DFT results

At the derived from HSE06, and from the study of self-trapping (r2SCAN, with the carrier's self-interaction removed), with any spin-orbit correction level, Sn3NbOF11 [P1] shows a calculated separation of the self-trapped hole level from the CBM (any SOC correction included in the gap) of 1.02 eV.
According to r2SCAN+rVV10, Pt2ZnAl [P4/mmm] has a bulk modulus of 206 GPa.
At the GGA-PBEsol level, Sc2AsSe [R-3m] shows a density of 5.12 g/cm3, an energy relative to the most stable decomposition products of 7 meV atom⁻¹ and a Fermi-level density of states of 0.41 per eV per atom.
According to r²SCAN, KAl7Si2F30 [C2/c] has a G of 40 GPa and a Young's modulus E of 91 GPa.
At the r2SCAN+D4 level, scandium rhodium telluride (Sc2RhTe6) [P-31m] shows a calculated band gap Eg of 0.00 eV.
According to r²SCAN, the Na-Hf-Ta-Bi compound NaHf2Ta4Bi2 [Pmmm] has an average volume per atom of 23.8 Å³/atom.
According to HSE, potassium tin oxide (K2SnO2) [P212121] has a calculated band gap Eg of 3.18 eV.
According to r²SCAN, the (110) surface plane of Sc-Zr-Pt compound Sc4Zr3Pt8 [Pm-3m] has an E_surf of 1.23 J m⁻².